harmonic transition-state theory on r2SCAN+rVV10//rev-vdW-DF2 run on elementary step CHCHCCHC* + * → CCHCCHC* + H* on Rh(111) (remark: the same calculation in rev-vdW-DF2 missed its lab check on barriers; the slab's lower magnetic state isn't used) finished: log10 of the forward rate constant in s⁻¹ at 200 °C = 6.3, log10 of the forward rate constant in s⁻¹ at 300 °C = 7.5, log10 of the forward rate constant in s⁻¹ at 400 °C = 8.4, log10 of the reverse rate coefficient in s⁻¹ per surface site at 300 °C, for unit coverages of the reacting species = 8.7
RPBE//rev-vdW-DF2 run on AlBrI2_ad → AlI2_ad + Br_ad on Al-terminated γ-TiAl (110) (remark: this method puts whole depositions too far uphill) finished: reaction energy for separately adsorbed reactants and products = -0.06 eV
B2GP-PLYP-D3(BJ)//ωB97X-D3(BJ) run on the gas-phase dissociation RhF5 → RhF4 + F (remark: not checked against measurements) finished: bond dissociation energy at 0 K = 1.49 eV
rev-vdW-DF2 run on hydroxyl-terminated monoclinic HfO2(-111) with 2.3 terminal and 2.3 bridged OH per nm², band of the antisymmetric Hf-O stretch of O bonded to three Hf (mixed with the skeletal bend at Hf bonded to seven O; one mode per cell) at the reacting site after the step O-H* + HfI4 → O-HfI3* + HI, cell area 1.3 nm² (remark: the product may have lower forms) finished: avg. bond length (stretching bonds) = 2.000 angstrom
DFT-PBEsol run on polar orthorhombic (Pca21) HfO2 with Al on 12.5% of the cation sites and Ta on 12.5% of the cation sites, stress-free, one quasi-random Hf24Al4Ta4O64 cell, uniform polarization reversal through the tetragonal structure (remark: the same calculation in r2SCAN+rVV10 missed its lab check; the tetragonal structure is no minimum here, so the path may pass by others; real films switch at far lower fields) finished: forward-switching intrinsic Ec, from the steepest gradient of the energy–polarization path = 11.6 MV/cm, intrinsic coercive field from the maximum slope of the switching path, backward = 32.0 MV/cm
rev-vdW-DF2 run on adlayer of tmeda on Co(0001), 0.85 nm² cell, tmeda: tetramethylethylenediamine finished: surface work function at 1.2 adsorbates/nm² = 3.25 eV, mean Bader partial charge summed over each adsorbate, at 1.2 adsorbates per square nanometer = 0.01 e, surface work function at 2.4 adsorbates/nm² = 3.20 eV, mean Bader partial charge summed over each adsorbate, at 2.4 adsorbates per square nanometer = -0.02 e
PBEsol + non-self-consistent spin-orbit coupling on rescaled r2SCAN geometries run on molybdenum phosphide (MoP) (P-6m2, hexagonal), freestanding 1.12 nm (10-10) film, asymmetric slab of 8 atomic layers, ordered H adlayer of 9.7 atoms/nm² on the P-terminated top surface, T = 300 K, transport along [0001] (remark: not checked against measurements) finished: ballistic conductance per unit width at E − EF = -0.2 eV = 9.44 G₀/nm, ballistic conductance per unit width at E − EF = -0.1 eV = 7.76 G₀/nm, ballistic conductance per unit width at E − EF = +0.1 eV = 7.10 G₀/nm, ballistic conductance per unit width at E − EF = +0.2 eV = 7.87 G₀/nm
r2SCAN+rVV10 run on adatom of H on free-standing pentagonal monolayer PdSe2 (remark: not checked against measurements) finished: binding energy of the free neutral atom to the sheet (positive if bound) = 1.35 eV
PBEsol + Landauer transport run on Mn substituting for Si at the Σ11 (113)[1-10] symmetric tilt grain boundary in fluorite CoSi2, 2.13 solute atoms per nm² (remark: the same calculation in r2SCAN missed its lab check on pure metals' clean boundaries; what a magnetic solute adds depends strongly on the functional; may not be converged) finished: spin-up channel area-specific resistance = 2.59 fΩ m², spin-down resistance-area product = 3.31 fΩ m²
r2SCAN+rVV10 run on α-cristobalite SiO2(101) surface with a single-silanol density of 4.9 nm⁻², reaction O-H* + SiMe3(NMe2) → O-SiMe2(NMe2)* + CH4 (first ligand exchange), 1.63 nm² surface cell (remark: this method missed its lab check on barriers; a higher saddle may lie on the way) finished: activation barrier relative to the adsorbed state = 2.04 eV, ΔETS with reactants at infinite separation as reference = 1.06 eV, Ea,rev (from adsorbed products) = 3.03 eV
r2SCAN on r2SCAN+rVV10 geometries run on a free-standing (111) film of 2 cation layers cut from polar orthorhombic (Pca21) Hf0.5Zr0.5O2, polar axis c, Hf and Zr in alternate planes, with 4 × (O replaced by 2 F) on each face per 45 Å² cell (remark: not checked against measurements; it may have no barrier to the lower form; only metastable) finished: E_vac(P+ face) − E_vac(P− face) = -0.43 eV
transition-state theory on r2SCAN+rVV10 (no better than guessing on published processes) run on clean (110) surface of molybdenum in comparison with amorphous SiO2 bearing 4.1 OH per square nanometer, initial uptake of MoOF4 after the inhibitor bis(dimethylamino)dimethylsilane (100 Pa; a full layer wherever it stays), precursor partial pressure 10 Pa (remark: this method missed its lab check on sticking probabilities; first steps on ideal surfaces, not a film's selectivity; one patch of a glass that a learned potential made; the slab has a lower form; this approach missed its lab check on selectivity; uptake on Mo(110) is rough) finished: log10 of the uptake rate ratio of Mo(110) to SiO2 at 250 °C = 5.8